Simulation summary

Formula  Space group  Case  Functional  Remark  Result
thortveitite-type Mg2As2O7  -  (110)-oriented surface, 5.1 Å thin film  r2SCAN meta-GGA  doubtful: the cells may differ in a second way, such as a distortion that only some of them made, so their differences needn't come from the stated change  IP 8.05 eV
Si2GeSn  No. 187  Bi at the Sn position, 1/8 substitution  PET-MAD-S 1.6 (machine-learned potential)  -  energy of substitution 0.83 eV
B1 ZnO  -  neutral Zn-site vacancy, supercell of 32 atoms  DFT-LDA  doubtful: the moment doesn't fit the electron count, so bands are partly filled on this k-mesh  net μ_spin per cell 0.571 Bohr magnetons; maximum local spin moment 0.034 Bohr magnetons
W3GeSi5  Fmm2  (010) surface, 13.8 Å film  GGA-PBE  -  mean density of states in a window of roughly ±0.2 eV centred on EF 0.490 states/eV per atom